{"compound": "orthorhombic MgTe2O5", "space_group": "#60", "method": "r2SCAN", "cohesive energy E_coh [eV per atom]": 4.16}
{"compound": "1T-PtS2", "space_group": "#164", "measured": "cohesive energy = 4.25 eV per atom (heats of formation)", "method": "r2SCAN", "cohesive energy E_coh [eV per atom]": 4.31}
{"compound": "monoclinic K3Ta2AsS11", "space_group": "#9", "method": "r2SCAN", "cohesive energy E_coh [eV per atom]": 4.15}
{"compound": "monoclinic CsInTe2", "space_group": "#15", "method": "r2SCAN", "cohesive energy E_coh [eV per atom]": 2.84}
{"compound": "rock-salt KCl", "space_group": "#225", "measured": "cohesive energy = 3.21 eV per atom", "method": "r2SCAN", "cohesive energy E_coh [eV per atom]": 3.31}
{"compound": "orthorhombic BiSeI", "space_group": "#62", "method": "r²SCAN+rVV10", "cohesive energy E_coh [eV per atom]": 2.73}
{"compound": "monoclinic KPb2Cl5", "space_group": "#14", "method": "r²SCAN+rVV10", "remark": "it relaxed far from the starting structure", "cohesive energy E_coh [eV per atom]": 3.40}
{"compound": "TiFe", "space_group": "Pm-3m", "method": "r²SCAN+rVV10", "cohesive energy E_coh [eV per atom]": 5.16}
{"compound": "Cs2SO4", "space_group": "Pnma", "system": "on the r2SCAN structure", "method": "diffusion Monte Carlo", "cohesive energy E_coh [eV per atom]": 4.24}
{"compound": "cubic YbB6", "space_group": "#221", "method": "r²SCAN+rVV10", "cohesive energy E_coh [eV per atom]": 6.21}
{"compound": "rhombohedral Tl3AsSe3", "space_group": "#160", "method": "r2SCAN", "cohesive energy E_coh [eV per atom]": 2.77}
{"compound": "hexagonal Sc5Ga3", "space_group": "#193", "method": "r²SCAN+rVV10", "cohesive energy E_coh [eV per atom]": 4.36}
{"compound": "orthorhombic CaNb2O6", "space_group": "#60", "method": "r²SCAN+rVV10", "cohesive energy E_coh [eV per atom]": 6.82}
{"compound": "fluorite-type LaH2", "space_group": "Fm-3m", "method": "r²SCAN+rVV10", "cohesive energy E_coh [eV per atom]": 3.72}
{"compound": "β-Ga2Se3", "space_group": "Cc", "measured": "Ga2Se3 (phase not stated): cohesive energy = 3.37 eV per atom (heats of formation)", "method": "r2SCAN", "cohesive energy E_coh [eV per atom]": 3.36}
{"compound": "beta-Na2S2", "method": "r2SCAN", "cohesive energy E_coh [eV per atom]": 3.02}